- aluminium nitride, nearest-neighbor Si_Al–B_Al pair, charge 0, C1 symmetry, local vibrational mode: the 3rd highest of 3, mostly of atoms other than the defect's B and Si, in a phonon gap: r²SCAN proportion of the vibrational mode's kinetic energy carried by an N neighbour 1.60 Å away from the B of the defect (greatest share of 3 such neighbours) 0.36, proportion of the vibrational mode's kinetic energy carried by an N neighbour 1.60 Å away from the B of the defect (2nd greatest share of 3 such neighbours) 0.15, fractional contribution of the defect's boron atom to the kinetic energy of the mode 0.10, mode kinetic energy fraction on the larger contributor of 2 nearby Al atoms 0.09, normalised kinetic energy distribution (KED) weight of the Al atom contributing less to the mode out of 2 nearby 0.03, mode kinetic energy fraction on N at 1.60 Å from the defect B atom (3rd highest value among 3 such neighbors) 0.03
- gallium(III) arsenide, nearest-neighbor V_As–B_Ga pair, charge +1, Cs symmetry, local vibrational mode: the 2nd highest of 3: r²SCAN fractional contribution of the defect's boron atom to the kinetic energy of the mode 0.93, fraction of the mode's kinetic energy on one As atom 2.06 Å from the defect B atom 0.04, angle of the mode eigenvector to a ⟨111⟩ axis at the defect's boron atom 19 degrees
- beta-trisilicon tetranitride, nearest-neighbor P_Si–B_Si pair, charge +1, C1 symmetry, local vibrational mode: the 2nd highest of 2 found about its light atoms, in a phonon gap: r²SCAN (remark: the defect has a further local mode, which wasn't calculated; may lie within the host's longitudinal optical band) fraction of the mode's kinetic energy on one N atom 1.57 Å from the defect B atom 0.05, fraction of the mode's kinetic energy on one N atom 1.67 Å from the defect P atom 0.05
- aluminium arsenide, nearest-neighbor O_As–O_As pair, charge +2, C2v symmetry, local vibrational mode: the 7th highest of 10 found about its light atoms, in a phonon gap: r²SCAN (remark: further local modes may be missing) fraction of the mode's kinetic energy on one Al atom 1.94 Å from the defect O (4th largest among 4 such Al atoms) 0.07, tilt of the oscillation direction away from ⟨111⟩ for the other O atom of the defect complex 21 degrees
- α-quartz GeO2 (P3121), Hf on Ge's site next to P on Ge's site, charge +1, C1 symmetry, local vibrational mode: the 2nd highest of 9, mainly a stretch of O-P: r²SCAN fraction of the mode's kinetic energy on one O atom 1.53 Å from the defect P atom 0.52, fractional contribution of the defect's phosphorus atom to the kinetic energy of the mode 0.24, fraction of the mode's kinetic energy on one O atom 1.52 Å from the defect P atom 0.15, angle between the c axis and the displacement of the defect P atom 82 degrees
- zinc telluride, nearest-neighbor Hᵢ–Cl_Te pair, charge 0, C2v symmetry, local vibrational mode: the 4th highest of 4: r²SCAN fractional contribution of the defect's chlorine atom to the kinetic energy of the mode 0.74, squared amplitude of the normalised mass-weighted eigenvector on a Zn atom 2.39 Å from the defect Cl, larger of 2 such values 0.07, mode KE fraction on one Zn at 2.39 Å from defect Cl (lower of 2 values) 0.07, angle of the mode eigenvector to a ⟨110⟩ axis at the defect's chlorine atom 0 degrees
- gallium(III) nitride, nearest-neighbor Mn_Ga–B_Ga pair, charge +1, C1 symmetry, local vibrational mode: the 8th highest of 10, in a phonon gap: r²SCAN mode KE fraction on one nearby N 0.03
- beta-gallia, nearest-neighbor N_O–Ca_Ga pair, charge +3, at a 6-fold site of Ga and a 3-fold site of O, C1 symmetry, local vibrational mode: the highest of 2: r²SCAN fractional contribution of the defect's nitrogen atom to the kinetic energy of the mode 0.57, fraction of the mode's kinetic energy on one O atom 1.35 Å from the defect N atom 0.26, fraction of the mode's kinetic energy on one O atom 1.37 Å from the defect N atom 0.16